Formula & System & Theory & Remark & ¹⁷O quadrupole coupling constant (C_Q) [MHz] & Quadrupolar asymmetry \\
\hline
amorphous InGaZnO$_4$ cooled from the melt at 270 K/ps & O atom (bonded to 2 In and 1 Ga; to 2 In, 1 Ga and 1 Zn without the defect; 3.51 Å from the defect) at interstitial H (charge +1; as a hydroxyl; nearest metals Ga at 2.6 Å, Zn at 2.7 Å, In at 2.7 Å, In at 3.0 Å and In at 3.0 Å) & r2SCAN & such values missed their lab check; a learned potential made the glass; includes a lasting rearrangement of the glass & 4.15 & 0.23 \\